## MgHg3SSe3 (No. 156)
PET-OMat-S (machine-learned potential) results
Hill shear modulus: 14.87 GPa
modulus of elasticity (Hill average): 40.07 GPa
second-order elastic constant C11: 64.71 GPa
second-order elastic constant C12: 37.16 GPa
second-order elastic constant C13: 29.20 GPa
second-order elastic constant C33: 73.54 GPa

## HfNi4S4 (No. 121)
r2SCAN+rVV10 results
volume per atom: 16.2 Å³ per atom